DFT results

bare rutile GeO2(110), ordered monolayer of the alcohol C18H38O (R-OH → RO* + H*, R = octadecyl, H* on a surface anion), 3.74 molecules/nm², 2 per cell by BEEF-vdW on rev-vdW-DF2 geometries (remark: not checked against measurements; sensitive to the slab's thickness; protons moved, so the layer isn't quite the equation's product) -> reaction energy per molecule (from the uncoated surface and the gas, negative if favourable) -2.31 eV
bare (-111)-oriented monoclinic HfO2 surface, ordered monolayer of the carboxylic acid C8H8O2 (R-COOH → RCOO* + H*, R = benzyl, H* on a surface anion), 2.29 molecules/nm², 1 per cell by optB88-vdW on rev-vdW-DF2 geometries (remark: not checked against measurements) -> reaction energy per molecule (from the uncoated surface and the gas, negative if favourable) -3.39 eV
bare Ir(111), ordered monolayer of the alcohol C18H38O (R-OH → RO* + ½ H2, R = octadecyl), 4.49 molecules per nm², 2 per cell by optB88-vdW on rev-vdW-DF2 geometries (remark: not checked against measurements; a thicker slab probably binds a little more strongly) -> reaction energy per molecule (from the uncoated surface and the gas, negative if favourable) -2.11 eV
bare Ru(0001), ordered monolayer of the phosphonic acid C10H6F17O3P (R-PO(OH)2 → RPO3H* + ½ H2, R = 1H,1H,2H,2H-perfluorodecyl), 2.27 molecules per nm², 1 per cell by r2SCAN+rVV10 on rev-vdW-DF2 geometries (remark: not checked against measurements) -> reaction energy per molecule (from the uncoated surface and the gas, negative if favourable) -2.62 eV, work function of the uncoated surface 5.16 eV
bare (111)-oriented aluminum surface, ordered monolayer of the sulfonic acid C12H26O3S (R-SO3H → RSO3* + ½ H2, R = dodecyl), 4.84 molecules/nm², 1 per cell by BEEF-vdW on rev-vdW-DF2 geometries (remark: not checked against measurements; a thicker slab binds a little more weakly) -> reaction energy per molecule (from the uncoated surface and the gas, negative if favourable) -2.41 eV
bare (111)-oriented gold surface, ordered monolayer of C6H6O (R-OH → RO* + ½ H2, R = phenyl), 3.43 molecules/nm², 1 per cell by BEEF-vdW on rev-vdW-DF2 geometries (remark: not checked against measurements; without the herringbone reconstruction) -> reaction energy per molecule (from the uncoated surface and the gas, negative if favourable) 0.98 eV, work function of the uncoated surface 5.37 eV
bare (111)-oriented platinum surface, ordered monolayer of the alcohol C10H5F17O (R-OH → RO* + ½ H2, R = 1H,1H,2H,2H-perfluorodecyl), 3 molecules/nm², 1 per cell by rev-vdW-DF2 (remark: not checked against measurements) -> reaction energy per molecule (from the uncoated surface and the gas, negative if favourable) -0.16 eV, reaction energy per area (from the uncoated surface and the gas, negative if favourable) -0.5 eV/nm², work function of the uncoated surface 5.98 eV
bare (110)-oriented tantalum surface, ordered monolayer of the phosphonic acid C4H11O3P (R-PO(OH)2 → RPO3* + H2, R = butyl), 3.72 molecules/nm², 2 per cell by BEEF-vdW on rev-vdW-DF2 geometries (remark: not checked against measurements) -> reaction energy per molecule (from the uncoated surface and the gas, negative if favourable) -3.91 eV, work function of the uncoated surface 5.01 eV